rev-vdW-DF2 predicts that an ordered monolayer of the thiol C6H5F9S (R-SH → RS* + ½ H2, R = 1H,1H,2H,2H-perfluorohexyl) on Pt(111) (clean surface) (molecules packed at 3.75 per nm², 1 to a cell) (remark: not checked against measurements) has a ΔE_rxn per molecule (vs uncoated surface + gas, negative if favourable) of -1.99 eV, a ΔE_rxn per unit area (vs uncoated surface + gas, negative if exothermic) of -7.5 eV/nm² and a work function Φ of the uncoated substrate of 5.97 eV.